At the r2SCAN level, a neutral P-on-Al antisite defect (next to 4 P) in Al$_4$P$_3$As (P$\bar{4}$m2, tetragonal) (+1.5% biaxial (001) strain, 32-atom supercell, elemental reference states) (remark: doubtful: it includes the strain energy of another functional's geometry) shows a formation energy of 3.37 eV.